First-principles data

| Formula | Case | Method | Result |
|---|---|---|---|
| gas-phase reaction AuMe(CNMe) → AuMe + CNMe | CNMe: methyl isocyanide | PBE0-D3(BJ) | R(Au-C_LG) in the reactant, LG = leaving group 1.957 Å; total Wiberg-Mayer bond index to the leaving ligand 0.61; relaxed force constant of the dissociating bond 236 N/m; Bader charge of the leaving ligand in the reactant 0.12 e; electronic bond dissociation energy without fragment relaxation 186 kJ/mol |
| gas-phase reaction AuMe(C2H4) → AuMe + C2H4 | - | PBE0-D3(BJ) | R(Au-C_LG) in the reactant, LG = leaving group 2.220 Å; total Wiberg-Mayer bond index to the leaving ligand 0.65; Bader charge of the leaving ligand in the reactant 0.10 e; electronic bond dissociation energy without fragment relaxation 137 kJ/mol |